Within GGA-PBEsol, Ca4PBiBr2 (P2/m) is found to have a frequency of the lowest Γ-point optical mode (negative values denote imaginary frequencies) of 17.79 cm-1. Within GGA-PBEsol, V2Fe (Cmcm) is found to have a frequency of the lowest Γ-point optical mode (negative values denote imaginary frequencies) of 167.1 cm-1. Within GGA-PBEsol, delta-Al3Ni2 (sheared by +2.25% between the [0001] and [11-20] axes) is found to have a frequency of the lowest Γ-point optical mode (negative values denote imaginary frequencies) of 201.5 cm-1. Within GGA-PBEsol, ZrV3Ru4 (P4/mmm) is found to have a frequency of the lowest Γ-point optical mode (negative values denote imaginary frequencies) of 120.3 cm-1. TaNbAl6 (P4/mmm) was studied in HSE, where its frequency of the lowest Γ-point optical mode (negative values denote imaginary frequencies) equals -199.8 cm-1. Ga4SnO8 (C2/m) was studied in GGA-PBEsol, where its frequency of the lowest Γ-point optical mode (negative values denote imaginary frequencies) equals 102.2 cm-1, its average high-frequency dielectric constant equals 4.021 and its long-wavelength index of refraction (isotropic average) equals 2.005. Within GGA-PBEsol, YTaAs (I4/mmm) ((001)-plane biaxial strain: +2.25%, cell clamped out of plane) is found to have a frequency of the lowest Γ-point optical mode (negative values denote imaginary frequencies) of 115.3 cm-1. Within HSE, Al2NP (R3m) is found to have a frequency of the lowest Γ-point optical mode (negative values denote imaginary frequencies) of 84.24 cm-1. MgAu2S4 (I41/a) was studied in GGA-PBEsol, where its frequency of the lowest Γ-point optical mode (negative values denote imaginary frequencies) equals 62.34 cm-1. Within GGA-PBEsol, Cr2Ir (Fd-3m) is found to have a frequency of the lowest Γ-point optical mode (negative values denote imaginary frequencies) of 135.3 cm-1. PdO2 (P63mc) was studied in r²SCAN+D3(BJ), where its frequency of the lowest Γ-point optical mode (negative values denote imaginary frequencies) equals 42.88 cm-1, its average κL at 300 K equals 203.5 W/m-K, its lattice contribution to the thermal conductivity normal to the c axis at 300 K equals 303.2 W/m-K and its average κL at 300 K (isotopically pure) equals 250.9 W/m-K. TiIrRhPt (Pmmm) (-3% [100] uniaxial strain) was studied in GGA-PBEsol, where its frequency of the lowest Γ-point optical mode (negative values denote imaginary frequencies) equals 122.2 cm-1. NSe2O (P-1) was studied in PET-OMat-S+D3(BJ) (machine-learned potential), where its frequency of the lowest Γ-point optical mode (negative values denote imaginary frequencies) equals 35.62 cm-1. Within MACE-MPA-0 (machine-learned potential), SrAg2Te2 (P-3m1) is found to have a frequency of the lowest Γ-point optical mode (negative values denote imaginary frequencies) of 28.10 cm-1. Within DFT-LDA, NiAs-type CoSb (P63/mmc) is found to have a frequency of the lowest Γ-point optical mode (negative values denote imaginary frequencies) of 159.5 cm-1. Within GGA-PBEsol, lithium fluoride (biaxially strained by -0.8% in the (110) plane) is found to have a frequency of the lowest Γ-point optical mode (negative values denote imaginary frequencies) of 318.9 cm-1, an average κL at 300 K of 15.63 W/m-K and an average κL at 300 K (isotopically pure) of 15.75 W/m-K. In the lab, unstrained LiF (Fm-3m) shows a thermal conductivity of 11.3 W/(m K) (300 K). Within GGA-PBEsol, LaCoNiP2 (I-4m2) (+2% biaxial strain in the (001) plane, other dimensions held) is found to have a frequency of the lowest Γ-point optical mode (negative values denote imaginary frequencies) of 109.9 cm-1. Ti3Ru4Cu (Pmmm) was studied in MACE-MPA-0 (machine-learned potential), where its frequency of the lowest Γ-point optical mode (negative values denote imaginary frequencies) equals 101.7 cm-1. gallium monochloride (Cmcm) (-0.8% [001] uniaxial strain) was studied in r²SCAN+D3(BJ) (remark: doubtful: it relaxed to a cell whose proportions differ from the given one's by over 8%), where its frequency of the lowest Γ-point optical mode (negative values denote imaginary frequencies) equals 58.55 cm-1. Ga3BN2As2 (Cm) was studied in GGA-PBEsol, where its frequency of the lowest Γ-point optical mode (negative values denote imaginary frequencies) equals 78.28 cm-1. Within PET-OMat-S (machine-learned potential), ZrHfNiSi3 (Amm2) is found to have a frequency of the lowest Γ-point optical mode (negative values denote imaginary frequencies) of 121.5 cm-1. Hf4SnPbAs6 (I-42m) (on the lattice of Hf4PbGeAs6) was studied in PET-OMat-S (machine-learned potential), where its frequency of the lowest Γ-point optical mode (negative values denote imaginary frequencies) equals 55.25 cm-1. Within HSE, ZrCo3Si2 (P6/mmm) is found to have a frequency of the lowest Γ-point optical mode (negative values denote imaginary frequencies) of -70.05 cm-1. TaCu3 (Fm-3m) was studied in EAM (force field), where its frequency of the lowest Γ-point optical mode (negative values denote imaginary frequencies) equals 151.7 cm-1.